DFT results

1. amorphous In-Ga oxide (In:Ga = 1:1), O atom (bonded to 3 Ga; 3.79 Å from the defect) at two interstitial H from a split H2 (charge 0; as one H on metal and a hydroxyl; the metals nearest to either H are In at 1.8 Å, Ga at 2.3 Å, In at 2.7 Å, In at 2.7 Å and In at 2.8 Å): HSE06 on r2SCAN geometries (remark: such values missed their lab check; a learned potential made the glass) quadrupole coupling C_Q of ¹⁷O 6.34 MHz
2. amorphous In-Ga-Zn oxide (In:Ga:Zn = 2:3:1), O atom (bonded to 1 In, 1 Ga and 1 Zn; 2.86 Å from the defect) at an O vacancy holding one H (charge +1; as H on metal; the missing O was bonded to 1 In, 1 Ga and 2 Zn; nearest metals Zn at 1.9 Å, Zn at 2.0 Å, Ga at 2.1 Å, In at 2.4 Å and In at 3.3 Å): r²SCAN (remark: such values missed their lab check; a learned potential made the glass) quadrupole coupling C_Q of ¹⁷O 4.50 MHz, field-gradient asymmetry η 0.34
3. amorphous Ga-Zn-O with Ga:Zn = 2:1, O atom (neighbours Ga at 1.83 Å (which has 4 O), Ga at 1.93 Å (4 O), Ga at 2.11 Å (5 O); 1.51 Å from the defect) at an O vacancy (charge +2; the missing O was bonded to 3 Ga; nearest metals Ga at 1.9 Å, Ga at 1.9 Å, Ga at 2.1 Å, Ga at 3.2 Å and Zn at 3.5 Å): HSE06 on r2SCAN geometries (remark: such values missed their lab check; a learned potential made the glass; includes a lasting rearrangement of the glass) quadrupole coupling C_Q of ¹⁷O 5.69 MHz, field-gradient asymmetry η 0.37
4. amorphous Ga-Zn-O with Ga:Zn = 1:1, O atom (bonded to 2 Ga and 1 Zn; 3.21 Å from the defect) at interstitial H (charge -1; as a hydroxyl; nearest metals Ga at 2.4 Å, Ga at 2.6 Å, Zn at 2.7 Å, Ga at 2.8 Å and Ga at 2.8 Å): LAK on r2SCAN geometries (remark: such values missed their lab check; a learned potential made the glass; metals trap two of the electrons) quadrupole coupling C_Q of ¹⁷O 5.46 MHz